Simulation summary

When B2 MgAu in Pm-3m is calculated with TASK (remark: not checked against measurements), the spin-summed Fermi surface area is 34.8 Å⁻², the ⟨v_F⟩ is 15.6 ×10⁵ m/s and the density of states at the Fermi level is 0.248 states/(eV atom). We ran r²SCAN + spin-orbit coupling on LiIrIn2 in Fm-3m (remark: not checked against measurements) and found that its spin-summed Fermi surface area is 30.1 Å⁻², its ⟨v_F⟩ is 9.18 ×10⁵ m/s and its density of states at the Fermi level is 0.362 states/(eV atom). We ran GGA-PBEsol on VRh3 in Pm-3m (remark: not checked against measurements) and found that its spin-summed Fermi surface area is 33.8 Å⁻², its ⟨v_F⟩ is 5.81 ×10⁵ m/s and its density of states at the Fermi level is 0.559 states/(eV atom). When Heusler LiRhGa2 is calculated with r²SCAN (VASP) (remark: not checked against measurements), the spin-summed Fermi surface area is 37.2 Å⁻², the ⟨v_F⟩ is 9.61 ×10⁵ m/s and the density of states at the Fermi level is 0.339 states/(eV atom). When Cu2ScAl in Fm-3m is calculated with r²SCAN + spin-orbit coupling (remark: not checked against measurements), the spin-summed Fermi surface area is 24.6 Å⁻², the ⟨v_F⟩ is 6.71 ×10⁵ m/s and the density of states at the Fermi level is 0.365 states/(eV atom). When CaNi2Si in P63/mmc is calculated with r²SCAN + spin-orbit coupling (remark: not checked against measurements), the spin-summed Fermi surface area is 30.0 Å⁻², the ⟨v_F⟩ is 6.28 ×10⁵ m/s and the density of states at the Fermi level is 0.539 states/(eV atom). We ran RPBE on LiPt in P-6m2 (remark: not checked against measurements) and found that its spin-summed Fermi surface area is 30.9 Å⁻², its ⟨v_F⟩ is 9.03 ×10⁵ m/s and its density of states at the Fermi level is 0.320 states/(eV atom). When α′-Ag3In in Pm-3m is calculated with GGA-PBEsol (remark: not checked against measurements), the spin-summed Fermi surface area is 34.0 Å⁻², the ⟨v_F⟩ is 13.2 ×10⁵ m/s and the density of states at the Fermi level is 0.292 states/(eV atom). When CaCu5-type SrCu5 in P6/mmm is calculated with GGA-PBEsol (remark: not checked against measurements), the spin-summed Fermi surface area is 30.1 Å⁻², the ⟨v_F⟩ is 6.93 ×10⁵ m/s and the density of states at the Fermi level is 0.535 states/(eV atom). When TiNi2Cu in Pmmn (with the a axis shorter than b) is calculated with LAK (remark: not checked against measurements), the spin-summed Fermi surface area is 25.7 Å⁻², the ⟨v_F⟩ is 4.23 ×10⁵ m/s and the density of states at the Fermi level is 0.505 states/(eV atom). When beta-LiAl in Fd-3m is calculated with r²SCAN + spin-orbit coupling (remark: not checked against measurements), the spin-summed Fermi surface area is 7.25 Å⁻², the ⟨v_F⟩ is 5.68 ×10⁵ m/s and the density of states at the Fermi level is 0.169 states/(eV atom). When Os in P63/mmc is calculated with r²SCAN (remark: not checked against measurements), the spin-summed Fermi surface area is 54.6 Å⁻², the ⟨v_F⟩ is 8.47 ×10⁵ m/s and the density of states at the Fermi level is 0.572 states/(eV atom). When A15 Mo3Ir is calculated with r²SCAN + spin-orbit coupling (remark: not checked against measurements; the lattice has imaginary phonons at 295 K in one or more functionals), the spin-summed Fermi surface area is 27.6 Å⁻², the ⟨v_F⟩ is 3.31 ×10⁵ m/s and the density of states at the Fermi level is 0.989 states/(eV atom). When CuBe in Pm-3m is calculated with r²SCAN + spin-orbit coupling (remark: not checked against measurements), the spin-summed Fermi surface area is 48.1 Å⁻², the ⟨v_F⟩ is 12.3 ×10⁵ m/s and the density of states at the Fermi level is 0.234 states/(eV atom). We ran RPBE on delta-Ni2Si (remark: not checked against measurements) and found that its spin-summed Fermi surface area is 25.4 Å⁻², its ⟨v_F⟩ is 4.24 ×10⁵ m/s and its density of states at the Fermi level is 0.559 states/(eV atom). When Ta2Si in I4/mcm is calculated with GGA-PBEsol (remark: not checked against measurements), the spin-summed Fermi surface area is 17.8 Å⁻², the ⟨v_F⟩ is 4.18 ×10⁵ m/s and the density of states at the Fermi level is 0.494 states/(eV atom). We ran TASK on α-MoSi2 in I4/mmm (remark: not checked against measurements) and found that its spin-summed Fermi surface area is 5.00 Å⁻², its ⟨v_F⟩ is 6.84 ×10⁵ m/s and its density of states at the Fermi level is 0.0619 states/(eV atom). We ran GGA-PBEsol on LiNi2Si in Fm-3m (remark: not checked against measurements) and found that its spin-summed Fermi surface area is 48.9 Å⁻², its ⟨v_F⟩ is 6.19 ×10⁵ m/s and its density of states at the Fermi level is 0.546 states/(eV atom). We ran GGA-PBEsol on fcc Ca in Fm-3m (remark: not checked against measurements) and found that its spin-summed Fermi surface area is 24.3 Å⁻², its ⟨v_F⟩ is 4.21 ×10⁵ m/s and its density of states at the Fermi level is 1.62 states/(eV atom). When AuAl in P21/m is calculated with r²SCAN + spin-orbit coupling (remark: not checked against measurements), the spin-summed Fermi surface area is 22.0 Å⁻², the ⟨v_F⟩ is 11.3 ×10⁵ m/s and the density of states at the Fermi level is 0.218 states/(eV atom). We ran RPBE on HfMo2 in Fd-3m (remark: not checked against measurements) and found that its spin-summed Fermi surface area is 25.0 Å⁻², its ⟨v_F⟩ is 6.05 ×10⁵ m/s and its density of states at the Fermi level is 0.518 states/(eV atom). When cubic Laves phase Al2Lu in Fd-3m is calculated with r²SCAN (remark: not checked against measurements), the spin-summed Fermi surface area is 21.7 Å⁻², the ⟨v_F⟩ is 5.44 ×10⁵ m/s and the density of states at the Fermi level is 0.560 states/(eV atom). We ran r²SCAN + spin-orbit coupling on Heusler AgAuZn2 (remark: not checked against measurements) and found that its spin-summed Fermi surface area is 35.2 Å⁻², its ⟨v_F⟩ is 14.6 ×10⁵ m/s and its density of states at the Fermi level is 0.233 states/(eV atom). When CrB-type NiB is calculated with HSE (remark: not checked against measurements), the spin-summed Fermi surface area is 28.3 Å⁻², the ⟨v_F⟩ is 7.87 ×10⁵ m/s and the density of states at the Fermi level is 0.187 states/(eV atom). When PdCd in P4/mmm is calculated with r²SCAN (remark: not checked against measurements), the spin-summed Fermi surface area is 25.9 Å⁻², the ⟨v_F⟩ is 12.4 ×10⁵ m/s and the density of states at the Fermi level is 0.233 states/(eV atom). When delta-Ni2Al3 in P-3m1 is calculated with r²SCAN (remark: not checked against measurements), the spin-summed Fermi surface area is 21.4 Å⁻², the ⟨v_F⟩ is 8.38 ×10⁵ m/s and the density of states at the Fermi level is 0.237 states/(eV atom). We ran r²SCAN on ZrNi2Al5 in I4/mmm (remark: not checked against measurements) and found that its spin-summed Fermi surface area is 18.3 Å⁻², its ⟨v_F⟩ is 6.03 ×10⁵ m/s and its density of states at the Fermi level is 0.289 states/(eV atom). When RhPb in P6/mmm is calculated with HSE (remark: not checked against measurements; the lattice has imaginary phonons at 295 K in one or more functionals), the spin-summed Fermi surface area is 19.0 Å⁻², the ⟨v_F⟩ is 10.3 ×10⁵ m/s and the density of states at the Fermi level is 0.259 states/(eV atom). When Li2PtIn in F-43m is calculated with LAK (remark: not checked against measurements), the spin-summed Fermi surface area is 32.4 Å⁻², the ⟨v_F⟩ is 10.3 ×10⁵ m/s and the density of states at the Fermi level is 0.332 states/(eV atom). When C14 Cu2Cd is calculated with r²SCAN (remark: not checked against measurements), the spin-summed Fermi surface area is 32.2 Å⁻², the ⟨v_F⟩ is 9.51 ×10⁵ m/s and the density of states at the Fermi level is 0.338 states/(eV atom). When NiCuSb2 in P-3m1 is calculated with LAK (remark: not checked against measurements), the spin-summed Fermi surface area is 25.2 Å⁻², the ⟨v_F⟩ is 9.30 ×10⁵ m/s and the density of states at the Fermi level is 0.336 states/(eV atom). We ran r²SCAN + spin-orbit coupling on ordered Mg0.5Cd0.5Ag in Fm-3m (remark: not checked against measurements) and found that its spin-summed Fermi surface area is 32.5 Å⁻², its ⟨v_F⟩ is 14.6 ×10⁵ m/s and its density of states at the Fermi level is 0.257 states/(eV atom).